First-principles data

## K₂Li₄AsSb in Pmm2
DFT (LDA) results
theoretical band gap Eg: 0.59 eV

## HfSiC₂ in P3m1
OFR2 results
formation energy: -0.16 eV atom⁻¹

## TaAs in I41md
DFT (PBEsol) results
elastic stiffness c44: 86.62 GPa
maximum phonon frequency at Γ (simulation cell): 281.1 1/cm
Poisson's ratio νH in the Hill approximation: 0.276
longitudinal sound speed in the polycrystalline material: 5.121 km s⁻¹
polycrystalline transverse sound velocity: 2.847 km s⁻¹
θD from elastic constants: 366.5 K

## AgHg2GaSe4 in I-42m
TASK results
average electron effective mass: 0.06 m0

## LiCN in Pmmn
HSE06+BSE results
EB of the lowest-lying direct exciton: 2.227 eV
excitation energy of the lowest-lying bright excitonic state: 4.314 eV
index of refraction n at a wavelength of 589 nm accounting for electron-hole attraction: 1.804

## Li₂MgGeTe₄ in I-4
DFT (LDA) results
average volume per atom: 30.1 A^3/atom

## NbMo₅ in P2/m
DFT (PBEsol) results
average volume per atom: 15.6 A^3/atom

## LaPtAu₂ in I4/mmm
PET-OMat-S (machine-learned potential) results
formation energy: -0.70 eV atom⁻¹

## Ti₂CuGe in P4/mmm, +0.5% biaxial strain in the (001) plane
HSEsol results
lowest ω_opt(Γ) (< 0 if imaginary): 125.5 1/cm

## Mg₂Cd₂SSe₃ in P3m1, +2% biaxial strain in the (11-20) plane, other dimensions held
DFT (PBEsol) results
remark: doubtful
total (electronic + ionic) dielectric constant: 9.1

## Sc2SeTe in P63/mmc
r2SCAN-L results
formation energy: -1.43 eV atom⁻¹

## BaSrMgMoO6 in F-43m
MS0 results
theoretical band gap Eg: 2.42 eV

## ordered GaAs₀.₄Sb₀.₆ in Imm2, on the lattice of Al5As2Sb3
DFT (r2SCAN) results
lowest ω_opt(Γ) (< 0 if imaginary): 53.15 1/cm

## TiMo5Sb2 in P-4m2, on the lattice of TiV5Sb2
DFT (r2SCAN) results
ρ(300 K): 14.8 uOhm cm

## K₂HfF₄BrCl in Cm
DFT (PBEsol) results
average volume per atom: 21.7 A^3/atom

## SrAlInSnO₆ in R3
r2SCAN+D3(BJ)-ATM results
average volume per atom: 12.1 A^3/atom